Q: What does OFR2 give for NbVMo$_6$ [Amm2]?
A: The electronic density of states near the Fermi level (within about 0.4 eV) is 0.534 states/eV per atom.

Q: What does hybrid DFT (HSE06) give for a neutral gold vacancy defect (next to 6 Sb) in Au$_4$GeSb$_3$ [Pm$\bar{3}$m] (32-atom cell)?
A: The electronic density of states near the Fermi level (within about 0.4 eV) is 0.386 states/eV per atom.

Q: What does TM give for a neutral boron vacancy defect in SrRh$_2$B$_2$N [I4/mmm] (30-atom cell)?
A: The electronic density of states near the Fermi level (within about 0.4 eV) is 0.521 states/eV per atom.

Q: What does DFT (r2SCAN) give for a neutral Co-on-Pt antisite in VCo2Pt [R-3m] (36-atom cell) (remark: doubtful)?
A: The electronic density of states near the Fermi level (within about 0.4 eV) is 0.673 states/eV per atom, the degree of spin polarisation around E$_F$ is -50.38 %, the net μ$_{spin}$ per cell is 11.25 μ_B and the max. atomic spin moment m$_s$ is 1.813 μ_B.